rev-vdW-DF2//r2SCAN+rVV10 predicts that MoOCl4 adsorbed on a full inhibitor layer of butanal (bound by butanal → C4H7O* + ½ H2; 5.9 per nm²), less one molecule per cell, on bare Mo(110) surface (A = 1.54 nm² per cell) (remark: not checked against measurements; it binds more strongly between the inhibitors; the adsorbed precursor is ionized, so this holds only at about one per cell) has a molecular adsorption energy (negative if bound) of -1.57 eV.

DFT-r2SCAN gives an O vacancy near the SiO2/4H-SiC interface on the polar basal-plane faces (0.9 Å into the amorphous SiO2 from interface 1, the Si face, (0001), of 4H-SiC against SiO2, total charge 0, reaction: Si-Si + H2 → Si-H + H-Si) (remark: one path at one site in one model; may include a change elsewhere in the stack; not checked against measurements) an E_a,fwd of 1.46 eV, a reverse activation energy of 2.33 eV and a reaction energy, ΔE of -0.87 eV.

optB88-vdW//rev-vdW-DF2 predicts that the reaction CHNC(CH3)NCH* → CHNC(CH3)NC* + H* on Al/Co-terminated CoAl(110) (remark: not checked against measurements) has a reaction energy with each species adsorbed separately of -0.45 eV.

RPBE + defect scattering theory gives substitutional Cu on the Nb site (Cu_Nb) in niobium trialuminide (I4/mmm) (D0_22 structure) (remark: not checked against measurements; only the initial slope, as a whole at.% may add far less; may not be converged with the cell's size) a direction-averaged residual resistivity per atomic percent in the dilute limit of 84.6 μΩ cm per at.%.